DFT results

At the RPBE ΔSCF on r2SCAN+rVV10 geometries level, a surface Pd atom (bonded to 9 Pd, and to C and Mo of the adsorbate; 0.1 Å above the adsorbate-free surface's top heavy atom) beside intact adsorbed Mo(CO)6 on bare Pd(111) (coverage 0.95 per nm²) (remark: its lab check passed, but had no case like this; at best metastable, as a reacted form is lower) shows a Pd 3d5/2 core-level binding energy relative to E_F (calibrated against one experimental peak) of 335.72 eV and a XPS chemical shift of Pd 3d5/2 from the substrate component of 0.63 eV.